Formula, Space group, Functional, ε′(633 nm), ε″(633 nm)
Ba₂Pd₃In₄Sn, "P4̄m2, no. 115", DFT-r2SCAN, -11, 14
Sr₆BiO₈, "Fm3̄m, no. 225", DFT-r2SCAN, 4.0, 0.03
NpPtPH, P3m1, DFT-r2SCAN, 4.8, 12
Sc₃RhPdPtGa₃, "P6̄, no. 174", DFT-r2SCAN, 5.0, 19
Ir₃Te₂Se₆, "R3̄, no. 148", DFT-r2SCAN, 15, 12
MnCoRhGe, "F4̄3m, no. 216", DFT-r2SCAN, 13, 12
Ba₃Ag₂Sn₄, "C2/m, no. 12", DFT-r2SCAN, 3.6, 14
Fe4Ni3Si, Immm, DFT-r2SCAN, -4.4, 23
YZr₂Ir₃, "P4/mmm, no. 123", DFT-r2SCAN, -0.17, 17
Y₃Rh₂Ga, "P4/mmm, no. 123", DFT-r2SCAN, -3.6, 12
PdPtSi, "Pnma, no. 62", DFT-r2SCAN, -0.68, 23
Hg₃PF₆, "P3̄1m, no. 162", DFT-r2SCAN, -6.3, 0.68
Y2Cu4Ga3Si, P-4m2, DFT-r2SCAN, -6.8, 15
Sc3NiRh2, P4/mmm, DFT-r2SCAN, -4.6, 9.4
Fe₃Co, "Cmme, no. 67", DFT-r2SCAN, -2.7, 18
Ba₂Pd₄Sn₃As, "P4̄m2, no. 115", DFT-r2SCAN, -8.4, 10
CoNiAs₂, "P3̄m1, no. 164", DFT-r2SCAN, -6.0, 15
Sc₂Ni₂Cu, "Immm, no. 71", DFT-r2SCAN, 0.52, 21
Tb₄MgIr, "F4̄3m, no. 216", DFT-r2SCAN, 0.67, 20
VFeRuAl, "F4̄3m, no. 216", DFT-r2SCAN, 49, 53
CoNiP, "Pnma, no. 62", DFT-r2SCAN, 2.4, 22
MgZr₂Ta, "Pmmm, no. 47", DFT-r2SCAN, -3.5, 23
NaCl-type cerium monoantimonide, -, r2SCAN+rVV10, 9.2, 11
TbRu₂Ge₂, "I4/mmm, no. 139", DFT-r2SCAN, 5.1, 16